Relaxed structures from a DFT study of these cases:
- a regular Si-Si bond with added NH near the interface of SiO2 on Si(001)
- a regular Si-Si bond near the interface of SiO2 on Si(001)

They can include metastable forms and reference structures, such as a clean host or a free molecule. Learned potentials proposed many of the starting structures, and made any amorphous part.

A periodic cell (H7NO86Si166, charge +2, net moment 2 μB), relaxed in r2SCAN:
260
Lattice="12.1738 0 0 0 12.1738 0 -0.3008 0.1299 29.8115" pbc="T T T"
O 5.725 5.762 0.02
Si 9.422 11.331 0.072
O 3.814 1.371 0.175
N 7.706 7.605 0.281
Si 2.473 8.956 0.384
Si 2.258 0.926 0.492
O 10.378 10.085 0.459
Si 4.202 5.378 0.632
Si 7.158 10.78 0.576
Si 5.266 1.93 0.7
Si 11.937 3.916 0.717
Si 11.766 7.715 0.682
Si 9.61 3.244 0.86
O 10.021 0.315 1.015
Si 6.86 6.242 1.108
Si 2.347 10.986 1.658
Si 3.492 7.295 1.772
Si 7.39 8.805 1.797
Si 1.115 2.414 1.939
Si 10.957 9.497 1.909
Si 6.098 0.137 1.959
Si 12.111 5.867 1.986
Si 4.739 3.675 2.126
Si 8.407 4.814 2.078
Si 9.711 1.385 2.224
Si 5.515 7.812 2.98
Si 4.19 11.508 3.139
Si 0.559 10.441 3.158
Si 1.775 6.63 3.275
Si 9.134 9.098 3.332
Si 7.842 0.666 3.424
Si 2.881 3.061 3.372
Si 6.618 4.172 3.445
Si 10.245 5.537 3.382
Si 11.605 1.783 3.47
Si 1.135 8.544 4.536
Si 4.837 9.679 4.505
Si 3.55 1.146 4.592
Si 6.037 6.116 4.623
Si 10.881 3.67 4.705
Si 2.367 4.89 4.732
Si 8.456 10.942 4.667
Si -0.03 12.103 4.733
Si 7.211 2.403 4.825
Si 9.663 7.319 4.76
Si 2.992 9.112 5.912
Si 1.788 0.57 6.046
Si 5.329 1.78 6.043
Si 4.221 5.509 6.024
Si 11.537 7.958 6.016
Si 6.596 10.319 5.974
Si 10.275 11.538 6.045
Si 9.071 3.053 6.088
Si 0.526 4.296 6.062
Si 7.814 6.71 6.059
Si 9.677 1.206 7.401
Si 1.151 2.434 7.374
Si 4.789 3.652 7.375
Si 8.438 4.883 7.42
Si -0.069 6.124 7.399
Si 3.581 7.329 7.365
Si 7.212 8.537 7.401
Si 10.887 9.736 7.418
Si 2.395 10.909 7.362
Si 5.989 12.138 7.376
Si 7.822 0.61 8.728
Si 11.5 1.839 8.747
Si 2.967 3.064 8.739
Si 1.767 6.711 8.743
Si 0.55 10.362 8.744
Si 6.607 4.253 8.759
Si 10.278 5.507 8.756
Si 5.395 7.92 8.764
Si 9.044 9.127 8.769
Si 4.176 11.542 8.754
Si 3.567 1.227 10.091
Si 7.234 2.435 10.111
Si 10.901 3.674 10.111
Si 2.376 4.883 10.111
Si 5.988 6.075 10.13
Si 9.636 7.291 10.136
Si 1.129 8.525 10.093
Si 4.79 9.743 10.125
Si 8.439 10.979 10.101
Si -0.06 12.203 10.105
Si 5.392 1.835 11.449
Si 10.262 11.615 11.449
Si 1.743 0.653 11.483
Si 9.064 3.087 11.467
Si 0.573 4.265 11.477
Si 4.176 5.481 11.525
Si 7.816 6.667 11.515
Si 11.48 7.911 11.464
Si 2.944 9.124 11.452
Si 6.609 10.388 11.472
Si 9.682 1.283 12.823
Si -0.035 6.088 12.815
Si 7.185 8.538 12.79
Si 10.835 9.76 12.761
Si 2.332 10.955 12.77
Si 5.995 12.219 12.839
Si 1.183 2.474 12.901
Si 4.806 3.625 12.859
Si 8.443 4.851 12.919
Si 3.531 7.332 12.854
Si 8.991 9.2 14.129
Si 0.49 10.328 14.103
Si 4.127 11.552 14.143
Si 7.827 0.751 14.17
Si 11.487 1.9 14.221
Si 10.356 5.495 14.207
Si 5.367 7.979 14.183
Si 3.048 3.006 14.299
Si 6.584 4.221 14.293
Si 1.737 6.683 14.267
Si 9.729 7.403 15.429
Si 8.356 11.064 15.441
Si -0.106 12.157 15.435
Si 5.97 6.162 15.494
Si 3.581 1.098 15.645
Si 2.507 4.883 15.62
Si 1.047 8.543 15.553
Si 4.76 9.786 15.558
Si 10.907 3.696 15.665
Si 7.152 2.395 15.771
Si 7.942 6.616 16.67
Si 10.263 11.451 16.735
Si 1.763 0.109 16.841
Si 6.423 10.947 16.795
Si 8.872 3.569 16.948
Si 0.668 4.324 16.94
Si 11.247 8.476 16.915
Si 2.816 9.351 16.856
Si 5.529 1.067 17.016
Si 4.313 5.568 17.044
O 8.279 5.089 17.131
O 10.727 9.97 17.26
O 2.303 10.819 17.347
O 0.354 5.792 17.568
H 4.809 4.337 17.729
H 10.014 0.164 17.903
O 7.846 7.664 17.91
O 1.256 0.784 18.23
O 1.017 3.37 18.215
O 3.059 8.409 18.182
O 6.868 10.186 18.186
O 11.365 7.868 18.417
O 9.166 3.168 18.507
Si 4.145 7.295 18.686
Si 11.705 6.353 18.843
Si 7.019 8.704 18.829
O 10.338 5.522 18.994
O 5.534 8.087 18.963
Si 1.575 2.12 19.075
Si 4.599 1.39 19.218
O 3.188 2.231 19.232
Si 9.66 4.214 19.661
O 4.319 12.062 19.802
O 0.453 6.299 20.147
O 5.604 2.195 20.199
O 3.738 6.709 20.163
O 7.82 8.853 20.214
O 0.797 2.014 20.489
O 10.805 3.485 20.494
O 8.46 4.723 20.59
H 2.133 11.034 20.591
O 6.112 5.77 20.872
O 7.991 1.524 21.034
O 10.582 0.934 21.119
H 2.401 7.979 21.112
O 8.702 11.199 21.117
Si 3.459 11.431 21.055
Si 11.537 2.251 21.203
Si 4.724 6.383 21.436
Si 6.547 2.064 21.51
Si 8.124 9.747 21.531
Si 9.099 0.501 21.622
Si 7.279 4.962 21.646
Si 0.541 6.912 21.639
O 4.226 10.15 21.677
O 1.695 8.031 21.764
O 11.292 7.582 21.995
O 3.34 0.4 22.199
O 6.721 3.533 22.164
O 5.052 7.749 22.218
O 4.034 5.271 22.379
O 6.739 9.85 22.35
O 9.231 9.075 22.472
O 5.868 1.079 22.614
O 0.787 5.649 22.621
Si 5.239 9.307 22.597
O 11.734 2.71 22.742
O 7.699 5.831 22.955
O 9.007 0.625 23.236
Si 4.35 1.154 23.206
O 3.93 2.708 23.204
Si 10.412 8.246 23.16
O 9.899 4.611 23.348
Si 3.888 4.25 23.626
Si 10.985 3.553 23.905
Si 8.928 5.726 24.008
O 9.736 7.115 24.11
O 11.367 9.149 24.12
Si 1.081 5.322 24.167
O 4.959 9.473 24.196
O 2.457 4.516 24.315
O 11.291 0.232 24.379
Si 9.861 0.963 24.554
O 4.264 0.45 24.672
O 10.129 2.532 24.809
O -0.087 4.364 24.763
O 5.017 4.528 24.765
O 1.706 12.011 24.89
O 1.145 6.707 24.985
O 4.751 7.08 25.132
Si 5.4 8.53 25.437
O 8.456 5.355 25.518
Si 0.221 12.151 25.518
O 7.034 8.52 25.581
Si 11.184 9.402 25.714
Si 3.079 12.279 25.719
O 9.085 0.457 25.852
Si 4.872 5.667 25.905
O 9.575 9.532 25.877
O -0.224 10.745 26.219
Si 1.057 7.392 26.441
O 0.279 1.28 26.513
O 2.211 8.524 26.533
Si 8.095 9.36 26.471
O 11.794 8.149 26.569
O 2.883 1.391 26.698
O 3.273 11.007 26.697
O 3.606 5.318 26.837
O 6.185 5.844 26.823
O 7.45 10.817 26.752
Si 7.663 5.219 26.914
O 4.797 8.986 26.879
Si 8.282 12.153 27.133
Si 3.294 9.49 27.237
O 7.425 3.672 27.279
Si 1.509 1.912 27.388
O 1.631 3.538 27.471
O 1.259 6.204 27.549
O 7.267 1.098 27.692
Si 2.328 4.983 27.758
O 8.328 8.627 27.896
O 8.442 5.997 28.141
O 9.336 11.793 28.317
Si 7.281 2.542 28.41
O 1.25 1.241 28.849
O 3.034 9.406 28.84
Si 8.738 7.421 28.854
H -0.141 4.271 29.118
H 6.077 10.543 29.171
O 5.91 2.611 29.284
O 8.59 2.732 29.34
O 2.872 4.988 29.294
O 10.228 7.474 29.437
H 6.714 8.139 29.446
O 0.676 8.463 29.796

A periodic cell (H7NO86Si166), relaxed in r2SCAN:
260
Lattice="12.1738 0 0 0 12.1738 0 -0.3008 0.1299 29.8115" pbc="T T T"
O 3.797 1.374 0.2
O 5.819 6.059 0.209
Si 9.361 11.232 0.156
Si 2.535 8.964 0.405
O 10.364 9.995 0.419
Si 2.24 0.929 0.523
Si 11.839 7.615 0.572
Si 5.275 1.911 0.679
Si 11.892 3.887 0.728
Si 4.334 5.538 0.714
Si 7.1 10.554 0.693
Si 7.244 6.664 0.816
Si 9.537 3.238 0.854
O 9.927 0.193 1.148
Si 2.305 10.986 1.671
Si 6.082 0.087 1.941
Si 3.47 7.356 1.903
Si 10.879 9.34 1.855
Si 1.088 2.417 1.955
Si 8.382 4.955 1.971
Si 12.094 5.842 1.997
Si 4.767 3.703 2.078
Si 7.077 8.611 2.091
Si 9.645 1.384 2.245
Si 0.465 10.387 3.126
Si 4.135 11.567 3.163
Si 2.88 3.117 3.338
Si 1.716 6.643 3.308
Si 9.021 9.074 3.336
Si 7.775 0.694 3.45
Si 6.609 4.294 3.385
Si 10.202 5.555 3.359
Si 5.225 8.03 3.366
Si 11.556 1.793 3.472
Si 3.507 1.212 4.59
Si 1.072 8.557 4.565
Si 10.845 3.695 4.696
Si 2.339 4.907 4.742
Si 5.957 6.166 4.671
Si 4.673 9.839 4.7
Si 8.422 10.956 4.672
Si 12.089 12.088 4.707
Si 7.168 2.498 4.787
Si 9.619 7.328 4.767
Si 1.734 0.592 6.028
Si 5.303 1.838 6.032
Si 11.479 7.966 6.037
Si 2.861 9.168 6.019
Si 6.567 10.371 6.024
Si 9.033 3.078 6.081
Si 0.487 4.308 6.06
Si 4.17 5.515 6.066
Si 7.771 6.728 6.075
Si 10.232 11.554 6.054
Si 9.641 1.231 7.401
Si 1.104 2.448 7.374
Si 4.746 3.668 7.407
Si 8.402 4.9 7.429
Si 12.073 6.136 7.409
Si 3.532 7.352 7.395
Si 7.172 8.557 7.42
Si 10.84 9.754 7.433
Si 2.305 10.971 7.421
Si 5.963 12.199 7.391
Si 7.799 0.638 8.746
Si 11.461 1.855 8.756
Si 2.92 3.068 8.752
Si 6.574 4.268 8.776
Si 10.243 5.52 8.765
Si 1.723 6.722 8.768
Si 5.357 7.937 8.78
Si 9.008 9.142 8.787
Si 0.484 10.391 8.787
Si 4.144 11.572 8.76
Si 12.062 0.053 10.138
Si 3.534 1.241 10.107
Si 7.212 2.456 10.129
Si 10.871 3.691 10.122
Si 2.344 4.892 10.127
Si 5.96 6.093 10.146
Si 1.094 8.545 10.114
Si 4.758 9.765 10.131
Si 8.406 10.995 10.115
Si 9.61 7.304 10.151
Si 1.718 0.655 11.496
Si 5.37 1.84 11.458
Si 9.039 3.1 11.484
Si 0.541 4.271 11.49
Si 4.145 5.49 11.532
Si 7.789 6.677 11.524
Si 11.452 7.922 11.479
Si 2.923 9.136 11.459
Si 6.585 10.392 11.478
Si 10.227 11.62 11.475
Si 9.656 1.292 12.836
Si -0.055 6.098 12.829
Si 7.167 8.546 12.808
Si 10.81 9.764 12.791
Si 2.308 10.959 12.787
Si 5.974 12.219 12.845
Si 1.164 2.476 12.908
Si 4.792 3.634 12.859
Si 8.425 4.865 12.934
Si 3.511 7.345 12.869
Si 8.972 9.19 14.144
Si 0.48 10.321 14.115
Si 4.119 11.547 14.148
Si 7.81 0.744 14.177
Si 11.474 1.886 14.227
Si 10.337 5.506 14.205
Si 5.352 7.975 14.186
Si 3.038 3.002 14.293
Si 6.56 4.225 14.295
Si 1.719 6.692 14.268
Si 5.961 6.162 15.512
Si 9.71 7.396 15.464
Si 8.355 11.064 15.455
Si -0.114 12.147 15.452
Si 3.579 1.099 15.642
Si 10.905 3.696 15.643
Si 2.503 4.881 15.605
Si 1.037 8.542 15.582
Si 4.753 9.78 15.572
Si 7.139 2.394 15.761
Si 7.93 6.587 16.675
Si 1.772 0.104 16.833
Si 6.422 10.934 16.789
Si 10.263 11.429 16.752
Si 8.879 3.551 16.907
Si 0.675 4.306 16.911
Si 11.244 8.456 16.919
Si 2.814 9.348 16.851
Si 5.53 1.06 17.011
Si 4.291 5.566 17.04
O 8.28 5.061 17.16
O 10.711 9.947 17.292
O 2.307 10.819 17.355
O 0.376 5.787 17.524
H 4.786 4.341 17.738
H 10.014 0.141 17.921
O 7.831 7.628 17.93
O 1.288 0.787 18.229
O 1.037 3.374 18.208
O 3.05 8.413 18.195
O 6.864 10.168 18.185
O 9.235 3.095 18.442
O 11.373 7.835 18.429
Si 4.132 7.292 18.684
Si 11.743 6.319 18.817
Si 7.011 8.686 18.827
O 10.402 5.451 18.982
O 5.522 8.079 18.982
Si 1.604 2.125 19.062
Si 4.625 1.389 19.216
O 3.216 2.24 19.252
Si 9.688 4.144 19.603
O 4.336 12.068 19.816
O 0.523 6.231 20.102
O 5.657 2.164 20.204
O 3.723 6.704 20.169
O 7.821 8.848 20.21
O 8.424 4.66 20.437
O 0.818 2.001 20.473
O 10.773 3.409 20.51
H 2.172 11.037 20.659
O 6.093 5.741 20.8
O 8.059 1.522 21.081
H 2.403 7.994 21.078
Si 3.515 11.426 21.082
O 10.631 0.876 21.184
Si 11.568 2.209 21.209
O 8.713 11.184 21.15
Si 4.732 6.365 21.416
Si 6.602 2.064 21.515
Si 7.299 4.955 21.531
Si 8.166 9.711 21.533
Si 0.589 6.851 21.59
Si 9.136 0.47 21.678
O 1.677 8.038 21.708
O 4.304 10.132 21.651
O 11.299 7.441 21.929
O 6.762 3.55 22.137
O 5.09 7.72 22.206
O 3.429 0.368 22.256
O 4.071 5.26 22.39
O 9.318 9.034 22.414
O 6.803 9.789 22.393
O 5.942 1.091 22.64
O 0.906 5.617 22.589
Si 5.285 9.275 22.593
O 11.82 2.686 22.733
O 7.814 5.879 22.759
Si 10.489 8.185 23.098
Si 4.431 1.155 23.245
O 3.993 2.704 23.222
O 10.014 4.612 23.186
O 9.037 0.57 23.297
Si 3.95 4.248 23.649
Si 8.998 5.686 23.849
Si 11.04 3.555 23.854
O 11.548 9.066 23.969
O 9.782 7.084 24.08
Si 1.152 5.314 24.151
O 4.965 9.451 24.179
O 2.517 4.494 24.345
O 11.354 0.316 24.401
Si 9.891 0.978 24.602
O 4.375 0.481 24.726
O -0.049 4.38 24.726
O 10.13 2.571 24.756
O 5.099 4.529 24.763
O 1.229 6.714 24.939
O 1.816 12.128 24.87
O 8.429 5.12 25.244
O 4.92 7.072 25.183
Si 5.503 8.559 25.426
O 7.137 8.586 25.438
Si 11.325 9.454 25.539
O 9.719 9.766 25.493
Si 0.327 12.235 25.497
Si 3.168 0.149 25.758
O 9.154 0.49 25.937
Si 5.037 5.65 25.936
O -0.062 10.767 26.098
Si 8.359 9.297 26.238
Si 1.147 7.425 26.387
O 11.888 8.211 26.449
O 0.384 1.354 26.508
O 2.319 8.538 26.494
Si 7.835 4.989 26.737
O 3.315 11.026 26.709
O 2.976 1.42 26.755
O 6.398 5.737 26.804
O 7.686 10.647 26.847
O 3.759 5.33 26.862
O 4.897 9.041 26.857
O 7.468 3.465 27.129
Si 3.381 9.5 27.242
Si 8.362 12.078 27.2
O 8.995 8.247 27.261
Si 1.602 1.965 27.434
O 1.366 6.237 27.492
O 1.783 3.588 27.563
O 7.245 0.95 27.715
Si 2.467 5.061 27.795
O 8.931 5.627 27.763
Si 7.267 2.439 28.36
Si 9.147 7.121 28.391
O 9.364 11.823 28.439
O 3.101 9.386 28.841
O 1.264 1.264 28.86
H -0.157 4.268 29.139
O 10.584 7.251 29.133
H 7.409 8.365 29.069
O 5.879 2.561 29.206
H 6.05 10.425 29.24
O 8.54 2.7 29.322
O 3.013 5.209 29.318
N 7.825 7.488 29.361
O 0.762 8.444 29.8

A periodic cell (H7NO86Si166, charge +1, net moment 1 μB), relaxed in r2SCAN:
260
Lattice="12.1738 0 0 0 12.1738 0 -0.3008 0.1299 29.8115" pbc="T T T"
O 3.808 1.433 0.227
Si 9.413 11.345 0.152
Si 7.491 6.261 0.325
Si 2.471 8.952 0.371
O 10.332 10.046 0.438
Si 2.263 0.947 0.531
Si 4.47 5.478 0.58
Si 11.731 7.635 0.575
Si 5.267 2.019 0.701
Si 11.905 3.914 0.72
N 7.355 7.921 0.656
Si 7.135 10.879 0.743
Si 9.56 3.257 0.898
O 10.08 0.271 1.127
Si 2.333 10.997 1.677
Si 3.587 7.35 1.769
Si 10.884 9.408 1.867
Si 6.081 0.279 2.026
Si 1.109 2.453 1.958
Si 8.41 4.952 2.029
Si 12.126 5.872 1.986
Si 7.169 8.916 2.037
Si 4.787 3.78 2.123
Si 9.72 1.411 2.257
Si 0.501 10.421 3.12
Si 1.813 6.659 3.222
Si 4.162 11.602 3.167
Si 2.9 3.15 3.341
Si 5.334 8.062 3.252
Si 6.642 4.316 3.422
Si 10.248 5.593 3.366
Si 9.075 9.161 3.372
Si 7.843 0.755 3.479
Si 11.605 1.839 3.502
Si 1.142 8.569 4.521
Si 3.538 1.242 4.599
Si 6.005 6.222 4.649
Si 10.879 3.739 4.719
Si 2.368 4.95 4.731
Si 4.748 9.841 4.653
Si 8.466 11.016 4.713
Si -0.04 12.119 4.716
Si 7.223 2.536 4.828
Si 9.662 7.375 4.764
Si 1.772 0.624 6.036
Si 5.341 1.862 6.037
Si 4.214 5.556 6.039
Si 11.541 7.992 6.012
Si 2.924 9.188 5.98
Si 6.604 10.4 6.022
Si 9.08 3.122 6.112
Si 0.529 4.353 6.064
Si 7.815 6.767 6.067
Si 10.282 11.603 6.074
Si 5.994 0.048 7.395
Si 9.685 1.27 7.424
Si 1.141 2.483 7.376
Si 4.783 3.705 7.394
Si 8.436 4.945 7.44
Si -0.064 6.175 7.412
Si 3.572 7.381 7.381
Si 7.213 8.589 7.419
Si 10.895 9.779 7.42
Si 2.36 10.988 7.402
Si 7.832 0.663 8.745
Si 2.962 3.098 8.745
Si 11.505 1.891 8.767
Si 6.607 4.297 8.771
Si 10.282 5.553 8.768
Si 1.767 6.751 8.76
Si 5.396 7.959 8.771
Si 9.056 9.168 8.775
Si 0.535 10.414 8.773
Si 4.179 11.594 8.758
Si -0.066 0.075 10.129
Si 3.569 1.266 10.101
Si 7.239 2.481 10.125
Si 10.904 3.722 10.126
Si 2.377 4.917 10.119
Si 5.99 6.117 10.142
Si 9.643 7.333 10.148
Si 1.135 8.57 10.105
Si 4.793 9.784 10.125
Si 8.446 11.018 10.107
Si 1.756 0.674 11.491
Si 5.4 1.861 11.454
Si 9.069 3.121 11.477
Si 0.579 4.295 11.486
Si 4.178 5.508 11.528
Si 7.822 6.697 11.518
Si 11.489 7.945 11.467
Si 2.958 9.152 11.457
Si 6.62 10.41 11.468
Si 10.265 11.644 11.465
Si 6.005 0.061 12.834
Si 9.686 1.312 12.829
Si -0.024 6.122 12.816
Si 7.193 8.564 12.798
Si 10.839 9.782 12.774
Si 2.342 10.975 12.78
Si 1.198 2.495 12.898
Si 4.815 3.651 12.857
Si 8.45 4.881 12.927
Si 3.541 7.358 12.864
Si 8.998 9.209 14.133
Si 0.504 10.333 14.102
Si 4.151 11.559 14.142
Si 7.837 0.754 14.168
Si 11.507 1.91 14.211
Si 10.368 5.525 14.192
Si 5.384 7.984 14.185
Si 3.063 3.018 14.294
Si 6.588 4.233 14.29
Si 1.747 6.704 14.265
Si 9.725 7.41 15.443
Si 8.378 11.074 15.449
Si -0.095 12.162 15.425
Si 5.983 6.165 15.507
Si 3.605 1.108 15.636
Si 10.943 3.721 15.627
Si 2.519 4.895 15.609
Si 1.053 8.551 15.567
Si 4.781 9.789 15.562
Si 7.158 2.396 15.753
Si 7.955 6.585 16.675
Si 10.289 11.447 16.74
Si 1.783 0.112 16.808
Si 2.833 9.359 16.837
Si 6.451 10.929 16.798
Si 8.916 3.547 16.872
Si 0.695 4.329 16.935
Si 11.253 8.465 16.911
Si 5.551 1.053 17.011
Si 4.312 5.574 17.036
O 8.319 5.057 17.137
O 10.745 9.965 17.27
O 2.328 10.831 17.328
O 0.412 5.796 17.583
H 4.8 4.344 17.73
H 10.045 0.158 17.909
O 7.849 7.612 17.934
O 1.261 0.779 18.195
O 1.047 3.367 18.207
O 3.062 8.424 18.174
O 6.902 10.152 18.184
O 9.298 3.067 18.389
O 11.341 7.835 18.412
Si 4.136 7.301 18.675
Si 11.732 6.335 18.846
Si 7.028 8.669 18.835
O 10.409 5.436 18.993
O 5.53 8.08 18.967
Si 1.589 2.099 19.053
Si 4.613 1.345 19.209
O 3.201 2.188 19.238
Si 9.692 4.112 19.576
O 4.338 12.012 19.791
O 3.702 6.718 20.149
O 5.628 2.134 20.194
O 0.463 6.318 20.162
O 7.822 8.797 20.229
O 8.367 4.592 20.333
O 0.791 1.966 20.452
O 10.749 3.381 20.518
H 2.152 10.989 20.582
O 6.043 5.693 20.755
Si 3.481 11.379 21.044
O 10.597 0.834 21.14
O 8.01 1.445 21.054
H 2.401 7.986 21.135
O 8.726 11.115 21.144
Si 11.54 2.161 21.192
Si 4.703 6.341 21.394
Si 6.572 2.022 21.504
Si 7.271 4.908 21.451
Si 8.131 9.67 21.558
Si 9.111 0.417 21.65
Si 0.559 6.894 21.667
O 4.234 10.089 21.669
O 1.709 8.018 21.803
O 6.758 3.514 22.103
O 11.314 7.552 22.058
O 3.368 0.351 22.186
O 5.087 7.684 22.195
O 4.016 5.239 22.349
O 6.74 9.802 22.359
O 9.214 8.985 22.521
O 5.882 1.072 22.631
O 0.828 5.608 22.614
O 7.842 5.856 22.631
Si 5.245 9.243 22.594
O 11.797 2.59 22.73
O 10.015 4.531 23.127
Si 4.354 1.133 23.195
O 3.913 2.681 23.169
Si 10.399 8.168 23.224
O 9.006 0.531 23.265
Si 3.895 4.222 23.604
Si 11.013 3.472 23.837
Si 8.969 5.591 23.759
O 9.731 6.973 24.111
Si 1.09 5.269 24.164
O 11.316 9.081 24.206
O 4.956 9.401 24.189
O 2.481 4.488 24.332
O 11.259 0.198 24.472
Si 9.818 0.916 24.599
O 4.258 0.44 24.663
O 10.094 2.503 24.749
O -0.083 4.292 24.722
O 5.065 4.487 24.699
O 1.694 12.008 24.913
O 1.129 6.652 24.986
O 8.305 4.935 25.068
O 4.847 7.025 25.171
Si 5.449 8.499 25.447
O 7.076 8.53 25.562
Si 0.223 12.136 25.579
Si 3.084 12.264 25.721
Si 11.215 9.348 25.808
O 9.008 0.423 25.892
Si 5.007 5.589 25.886
O 9.623 9.437 26.064
O -0.194 10.713 26.27
Si 1.135 7.351 26.439
O 2.288 8.488 26.465
O 0.31 1.285 26.553
Si 7.823 4.95 26.596
O 11.885 8.111 26.631
Si 8.125 9.206 26.602
O 2.911 1.365 26.715
O 6.389 5.695 26.719
O 3.298 10.982 26.675
O 3.765 5.224 26.843
O 4.838 8.974 26.879
O 7.53 10.672 26.966
O 7.498 3.467 27.142
Si 3.328 9.466 27.217
Si 8.287 12.079 27.223
Si 1.556 1.907 27.426
O 8.984 5.723 27.439
O 1.412 6.18 27.541
O 1.746 3.528 27.553
O 7.225 0.984 27.783
Si 2.483 4.97 27.788
O 8.26 8.257 27.904
Si 7.269 2.48 28.392
O 9.371 11.859 28.409
Si 8.87 6.893 28.576
O 3.007 9.394 28.808
O 1.273 1.226 28.876
H -0.151 4.275 29.127
O 5.875 2.632 29.229
O 10.331 7.27 29.244
O 3.054 5.08 29.307
H 6.055 10.624 29.342
O 8.53 2.755 29.368
H 7.068 8.575 29.6
O 5.673 5.821 29.735
O 0.677 8.444 29.802
